{"formula": "gas-phase protolysis Rh(EtCp)(chd) + HCl → Rh(chd)Cl + EtCpH", "case": "EtCpH: 1-ethylcyclopentadiene, chd: 1,3-cyclohexadiene", "xc": "r2SCAN-D4//ωB97X-D3(BJ)", "remark": "the same calculation in ωB97M-V missed its lab check on activation energies; the saddle lies below the separated products", "enthalpy barrier at 298 K with respect to the free reactants on the singlet potential energy surface [kJ/mol]": 62.7}
{"formula": "ligand-exchange pathway from In(CH3)3 + BBr3 to In(CH3)2Br + BBr2CH3 in the gas phase", "xc": "PW6B95-D3(BJ)//ωB97X-D3(BJ)", "remark": "not checked against measurements", "enthalpy barrier at 298 K with respect to the free reactants on the singlet potential energy surface [kJ/mol]": 12.2}